When Gd2CI [P63/mmc] is calculated with r2SCAN, the largest atomic moment is 7.06 μB, the magnetisation is 1.83 T, the size of the spin polarisation at Fermi level is 31 % and the lead of parallel spins over the best other order is 13 meV per magnetic atom.
When Li2CuN [P63/mmc] is calculated with r2SCAN, the computed band gap is 0.00 eV.